Computed values

## wurtzite CoO(0001) with 5.7 bridging OH per nm² (a model of cobalt's native oxide), reaction O-[C3H9Si]* + Ru(EtCp)2 → O-Ru(EtCp)* + [C3H9Si]EtCp (Ru(EtCp)2 = bis(ethylcyclopentadienyl)ruthenium) at a full inhibitor layer of (dimethylamino)trimethylsilane (bound by SiMe3(NMe2) + H* → SiC3H9* + C2H7N; 2.8 per nm²), less one molecule per cell,, 1.40 nm² cell, gas at 10 Pa
transition-state theory on HSE06-D3(BJ)//r²SCAN+rVV10 results
remark: not checked against measurements; a higher saddle may lie on the way; from a constrained structure, not a true saddle; with estimated vibrations
log10 of the site-normalized net reaction rate in s⁻¹ at 150 °C, with competing channels neglected: -43.8
log10 of the site-normalized net reaction rate in s⁻¹ at 250 °C, with competing channels neglected: -35.8
log10 of the site-normalized net reaction rate in s⁻¹ at 350 °C, with competing channels neglected: -30.3

## hydroxyl-covered wurtzite ZnO(0001) (bridging OH coverage 5.6 nm⁻²), reaction Ru(EtCp)2 → Ru(EtCp)* + EtCp* (Ru(EtCp)2 = bis(ethylcyclopentadienyl)ruthenium) at a full inhibitor layer of aniline (bound by aniline + OH* → C6H6N* + H2O; 4.9 per nm²), less one molecule per cell,, lateral cell area 1.44 nm², under 10 Pa of gas
transition-state theory on HSE06-D3(BJ)//r²SCAN+rVV10 results
remark: not checked against measurements; a structure isn't fully relaxed; a surface atom is drawn up, over an unknown barrier; from a constrained structure, not a true saddle; the final products' energy is unknown; the polar slab has an unscreened field; with estimated vibrations
log10 of the site-normalized net reaction rate in s⁻¹ at 150 °C, with competing channels neglected: -101.9
log10 of the site-normalized net reaction rate in s⁻¹ at 250 °C, with competing channels neglected: -82.6
log10 of the site-normalized net reaction rate in s⁻¹ at 350 °C, with competing channels neglected: -69.4

## amorphous HfO$_2$ with 6.7×10¹⁴ OH/cm², reaction O-H* + HfCpCl3 → O-HfCl3* + CpH (HfCpCl3 = trichloro(cyclopentadienyl)hafnium) at a full inhibitor layer of aniline (bound by aniline + OH* → C6H6N* + H2O; 4.2 per nm²), lateral cell area 1.19 nm², under 10 Pa of gas
transition-state theory on r²SCAN+rVV10 results
remark: not checked against measurements; a surface atom is drawn up, over an unknown barrier; from a constrained structure, not a true saddle; one patch of a glass that a learned potential made; the final products' energy is unknown; the inhibitors move aside, over an unknown barrier; with estimated vibrations
log10 of the site-normalized net reaction rate in s⁻¹ at 150 °C, with competing channels neglected: -38.7
log10 of the site-normalized net reaction rate in s⁻¹ at 250 °C, with competing channels neglected: -31.7
log10 of the site-normalized net reaction rate in s⁻¹ at 350 °C, with competing channels neglected: -26.9

## hydroxylated rutile SnO$_2$(110) surface, terminal OH density 4.7 nm⁻² and bridging OH density 4.7 nm⁻², reaction O-[C3H9Si]* + Hf(NMe2)4 → O-Hf(NMe2)3* + [C3H9Si]NMe2 (Hf(NMe2)4 = tetrakis(dimethylamido)hafnium) at a full inhibitor layer of (dimethylamino)trimethylsilane (bound by SiMe3(NMe2) + H* → SiC3H9* + C2H7N; 2.3 per nm²), lateral cell area 1.29 nm², under 10 Pa of gas
transition-state theory on rev-vdW-DF2//r²SCAN+rVV10 results
remark: not checked against measurements; a higher saddle may lie on the way; an electron may have moved between the precursor and the surface; an unconfirmed saddle; may be too low, as electrons probably enter the slab's coarsely sampled conduction band; other bonds change too; sensitive to the slab's thickness; the true top may be higher; with estimated vibrations
log10 of the site-normalized net reaction rate in s⁻¹ at 150 °C, with competing channels neglected: -21.6
log10 of the site-normalized net reaction rate in s⁻¹ at 250 °C, with competing channels neglected: -18.5
log10 of the site-normalized net reaction rate in s⁻¹ at 350 °C, with competing channels neglected: -16.4